Calculated properties

r2SCAN+SOC predicts that Mo2TaB2 (space group P4/mbm) (+2.4% biaxial strain in (001), no Poisson relaxation) has a theoretical energy band gap of 0.0 eV.
B1WC predicts that CaAl2ZrO6 (space group R3) has a theoretical energy band gap of 6.0 eV.